Computed values

AlY₂Cu₃O₆ (C2/m); hybrid DFT (HSE06) (remark: doubtful: the cell and its end members may not have kept one structure); E_mix (ref. CuAlO₂ and CuYO₂, both R3̄m): 75.50 meV per atom